Calculated properties

| compound | space group | case | theory | remark | result |
|---|---|---|---|---|---|
| Co6Ta2C | Fm-3m, No. 225 | - | r²SCAN | - | net magnetic moment μ 0.00 μB per atom |
| Ti2LiO4 spinel | - | - | Meep, on r2SCAN | - | ER of the wire-grid polarizer (WGP) at 248 nm 13.9 dB; transmittance of the wire-grid polariser at a wavelength of 248 nm 60 % |
| Ba6PtAu | P-31c | - | r²SCAN | - | ΔHf -0.50 eV atom⁻¹ |
| GaMg2Li | Fm-3m, No. 225 | - | r²SCAN | - | net magnetic moment μ 0.00 μB per atom |
| GdFeO3-type MnBiO3(101) surface | - | - | r2SCAN+rVV10 | - | work function Φ 3.66 eV |
| YCr(BO3)2 | R-3 | - | Boltzmann equation in r2SCAN+U | without scattering by spins | ratio of maximum to minimum directional lattice thermal conductivity at room temperature from the Boltzmann transport equation with r2SCAN+U 1.21; minimum over directions of the lattice thermal conductivity κl at room temperature from Boltzmann transport using r2SCAN with a Hubbard U correction 10.69 W m-1 K-1; average lattice thermal conductivity at room temperature from the Boltzmann transport equation with r2SCAN+U 12.22 W m-1 K-1; r2SCAN+U direction-averaged lattice thermal conductivity κL for 20 nm grains at room temperature 4.49 W m-1 K-1 |
| ZrY2O5 | P21/c, No. 14 | temperature: 300 | Boltzmann equation in r2SCAN | - | Tr(κL)/3 at room temperature from DFT (r2SCAN) and the Boltzmann transport equation 1.73 W m-1 K-1; smallest principal value of the lattice thermal conductivity tensor at room temperature from the Boltzmann transport equation with r²SCAN 1.49 W m-1 K-1; lattice thermal conductivity anisotropy ratio κ_max/κ_min at room temperature (BTE, r2SCAN) 1.33; average frequency-normalised phonon broadening at room temperature at the r2SCAN level 7.3 %; fraction of the phonon thermal conductivity carried by interband tunneling at room temperature (r2SCAN BTE) 47.06 % |
| GaMnV6 | P4/mmm, No. 123 | - | Meep, on r2SCAN | - | ER of the wire-grid polarizer (WGP) at 248 nm 27.1 dB; transmittance of the wire-grid polariser at a wavelength of 248 nm 55 % |
| Cu2Y3 | Cmmm, No. 65 | - | r2SCAN+rVV10 | - | bulk modulus B 60 GPa |
| CdAlBiTe | R3m | - | B3LYP | - | ΔHf -0.45 eV atom⁻¹ |
| Ga4GeSb2Se | I-42m, No. 121 | - | HSE | - | calculated minimum direct band gap 0.66 eV; bandgap calculated with spin–orbit coupling (SOC) 0.46 eV |
| sulvanite NbCu3S4 | P-43m, No. 215 | - | r²SCAN | - | calculated bandgap 1.83 eV |
| spinel MoAg2O4(100) surface | - | - | r2SCAN+rVV10 | - | surface energy σ 0.67 J/m^2 |
| Ti5ZnN6 | C2/m, No. 12 | - | r²SCAN | - | ρ_calc 5.64 g/cm³; formation energy ΔEcp relative to the most competing phases 56 meV per atom; cohesion energy 6.08 eV atom⁻¹; total density of states (TDOS) at EF 0.36 per eV per atom |
| rosiaite-type SrSb2O6 | - | - | r²SCAN | - | net magnetic moment μ 0.00 μB per atom |
| Y4Pt3Ga | Pmm2 | - | r²SCAN | - | ΔHf -1.20 eV atom⁻¹ |